Simulation summary

In2Te (space group #12), (001) slab, 18.5 Å film by r2SCAN meta-GGA => near-Fermi-level density of states (DOS, window half-width ≈ 0.2 eV) 0.306 states/eV per atom